{"formula": "Mo1 O12 Te1 W2", "sg": "Pmmm, orthorhombic", "xc": "PET-OMAD-S (machine-learned potential)", "average volume per atom [Å³ per atom]": 14.0}
{"formula": "Hf1 O6 Si2", "sg": "C222, orthorhombic", "xc": "BLYP", "average volume per atom [Å³ per atom]": 17.6}